DFT results

With PBE+D3(BJ), we obtain for a sheet of BiSbTe3 (R3m) (3 layers) a cleavage energy E_cl of 0.47 J/m^2.
Calculations on a sheet of MoSeTe (R3m) (4 layers) with PBE+D3(BJ) yield a cleavage energy E_cl of 0.68 J/m^2.